Simulation summary

Sn4HfGe3N8 [Pm, no. 6] by PBE => computed band gap 0.90 eV
Ge2Si [C2/m, no. 12], (100) slab, 5.9 Å film, hydrogen-capped by GLLB-SC => computed band gap 2.26 eV
NiAs-type nickel(II) telluride [P63/mmc, no. 194], (10-10) slab, 3.4 Å film by WC => surface energy 0.78 J/m2
ordered CdSe0.2Te0.8 [R3m, no. 160], (11-20) slab, 4.6 Å film by SevenNet-0 (machine-learned potential) => surface energy 0.13 J/m2